Computed values

Crystal, Symmetry, System, Method, Remark, Displacement of the Na atom from the lattice site (charge +1) [Å]
tetragonal BaTiO3, No. 99, substitutional Na on the Ti site (NaTi), HSE06, the perfect host is probably unstable at 0 K, 0.11